First-principles data

Task: estimate the DFT (r2SCAN) result for CrNiPd2 (No. 123).
Answer: bulk modulus K 164 GPa

Q: What does r2SCAN+rVV10 give for SrTe3 (No. 62)?
A: The average Bader volume of Sr is 21.3 Å^3 and the average Bader volume of Te is 42.5 Å^3.

Task: estimate the DFT (r2SCAN) result for ScZrRhZn (F-43m).
Answer: density of electronic states at εF 0.64 per eV per atom

Q: What does DFT (r2SCAN) give for Ti6Rh5Ga (No. 71)?
A: The density of electronic states at εF is 0.85 per eV per atom.

Task: estimate the r2SCAN+U result for CaLa2Cr2Ti2O12 (No. 5).
Answer: energy above the convex hull 97 meV per atom and volumetric mass density 5.30 g/cm3

Q: What does DFT (r2SCAN) give for Y2PdZn (P21/m)?
A: The distance between the nearest palladium and zinc atoms is 2.84 Å and the distance between the nearest yttrium and palladium atoms is 2.87 Å.

Task: estimate the r2SCAN+U result for Ni3TeO6 (No. 146).
Answer: bulk modulus K 182 GPa

Q: What does DFT (r2SCAN) give for NiRuIr (Imm2)?
A: The E_f is -0.01 eV per atom.

Task: estimate the hybrid DFT (HSE06) result for Ba2CrCl6 (No. 14).
Answer: largest magnitude of the magnetisation integrated over one Cr-centred atomic sphere 3.44 μB

Q: What does DFT (r2SCAN) give for HfNiIrIn (F-43m)?
A: The number of electrons in occupied 5d states per Hf atom is 3.1, the centroid of the occupied Hf 5d PDOS (EF = 0) is -3.22 eV, the number of electrons in occupied 3d states per Ni atom is 8.8, the centroid of the occupied Ni 3d PDOS (EF = 0) is -2.33 eV, the number of electrons in occupied 5d states per Ir atom is 8.0 and the centroid of the occupied Ir 5d PDOS (EF = 0) is -3.22 eV.

Task: estimate the r2SCAN+U result for Cu2FeO4 (No. 141).
Answer: E_f -1.04 eV per atom

Q: What does DFT (r2SCAN) give for CaNi4AsP2 (P4/mmm)?
A: The imaginary dielectric function ε2 (interband only) at 0.5 eV is 41, the imaginary dielectric function ε2 (interband only) at 0.75 eV is 34, the imaginary dielectric function ε2 (interband only) at 1 eV is 24, the imaginary dielectric function ε2 (interband only) at 1.25 eV is 16, the imaginary dielectric function ε2 (interband only) at 1.5 eV is 13 and the imaginary dielectric function ε2 (interband only) at 2 eV is 9.2.

Task: estimate the DFT (r2SCAN) result for Li4AsF (Cmc21).
Answer: average Bader volume of Li 3.5 Å^3, average Bader volume of As 48.9 Å^3 and average Bader volume of F 15.6 Å^3

Task: estimate the DFT (r2SCAN) result for CaHgF6 (No. 148).
Answer: Hg-site μ_spin magnitude (incl. SOC) 0.60 μB, F-site μ_spin magnitude (incl. SOC) 0.22 μB and total spin magnetization with SOC 1.96 μB per formula unit

Q: What does DFT (r2SCAN) give for Ti2Cu2GeSiAs2 (No. 115)?
A: The intensity reflection coefficient at 450 nm is 50 %, the intensity reflection coefficient at 550 nm is 49 %, the intensity reflection coefficient at 633 nm is 48 % and the intensity reflection coefficient at 650 nm is 49 %.

Q: What does DFT (r2SCAN) give for Rb7Cu3O8 (No. 1)?
A: The distance between the nearest copper and oxygen atoms is 1.81 Å and the distance between the nearest rubidium and oxygen atoms is 2.67 Å.

Q: What does DFT (r2SCAN) give for Ti3CrIr2 (P4/mmm)?
A: The Cr-site μ_spin magnitude (incl. SOC) is 1.06 μB and the total spin magnetization with SOC is 0.28 μB per formula unit.

Task: estimate the DFT (r2SCAN) result for Sm3NiSi2 (No. 62).
Answer: shear modulus μ 42.8 GPa, modulus of elasticity 108 GPa, Poisson's ratio σ 0.26, volumetric mass density 6.76 g/cm3, bulk modulus B 74.5 GPa and universal anisotropy index A^U 0.41

Q: What does r2SCAN shifted to the HSE06 gap with spin–orbit coupling give for Bi3InS6 (No. 11)?
A: The computed optical absorption onset relative to Eg is 0.23 eV, the direct-transition absorption onset at α = 10 × 10⁴ cm⁻¹ is 2.15 eV, the direct absorption coefficient at 589 nm is 8.8 per μm and the ideal PCE at 0.5 μm absorber thickness (direct transitions only) is 24.1 %.

Q: What does r2SCAN+rVV10 give for PmInSnBr6 (No. 163) (remark: 4f levels left out)?
A: The energy above the convex hull is 61 meV per atom, the volumetric mass density is 4.30 g/cm3 and the spin-orbit-corrected formation energy per atom is -1.343 eV per atom.

Task: estimate the DFT (r2SCAN) result for LaCo5P3 (No. 63).
Answer: EFG Vzz (La) 3.37 ×10²¹ V/m², electric field gradient asymmetry η at the lanthanum nucleus 0.78, magnitude of the La quadrupole coupling constant 16.8 MHz and max. NQR freq. (La) 3.37 MHz

Q: What does r2SCAN+rVV10 give for La2SnSe5 (No. 55)?
A: The density of electronic states at εF is 0.046 per eV per atom.

Q: What does DFT (r2SCAN) give for YCoZn (No. 38)?
A: The average volume per atom is 18.1 Å³/atom.

Task: estimate the r2SCAN with spin–orbit coupling result for TlTeF5 (No. 62).
Answer: spin-orbit-induced spin splitting in the valence band 0.00 meV, spin-splitting parameter α of the valence band 0.00 eV Å, conduction-electron spin splitting 0.00 meV and spin-splitting coefficient α for conduction electrons 0.00 eV Å